DFT results

hexagonal hafnium nitride (HfN) [P6<sub>3</sub>/mmc, #194] by DFT (PBEsol) (remark: doubtful) -> average Fermi velocity 5.093 10⁵ m/s
B2 AlCo by r2SCAN meta-GGA (remark: doubtful) -> average Fermi velocity 2.980 10⁵ m/s
InBi [R-3m] by DFT (PBEsol) (remark: doubtful) -> average Fermi velocity 11.64 10⁵ m/s
β′-ZnAg by DFT (PBE) (remark: doubtful) -> average Fermi velocity 13.99 10⁵ m/s